Computed values

We ran HSE06 on near-interfacial interstitial H in a stack of nitrided SiO$_2$ on the polar faces of 4H-SiC (0.3 Å inside amorphous SiO$_2$ from interface 2 between nitrided SiO$_2$ and the (000$\bar{1}$) C face of 4H-SiC, coordinated by 1 N (q = +1) or 1 C (q = -1)) (remark: one site in one model; shallow levels aren't counted; includes a wider rearrangement of the stack; its rebonding leaves an atom further out short of a bond) and found that its favoured charge state with the Fermi energy at the 4H-SiC VBM is 1 e and its lowest-formation-energy charge state at the 4H-SiC conduction band minimum is -1 e.